amorphous InGaZnO4 (cooled at 3 K/ps), H that isn't a hydroxyl's at an O vacancy holding one H (charge 0; with one electron trapped on metals); LAK on r2SCAN geometries (remark: not checked against measurements; a learned potential made the glass; such forms are almost never the stable ones; most sites may ionize in a larger cell; some sites aren't minima in HSE06; some sites have a separate and much higher structure than the next lower charge's); isotropic ¹H hyperfine coupling (mean over the 3 sites where it's bonded to 2 Zn) 88 MHz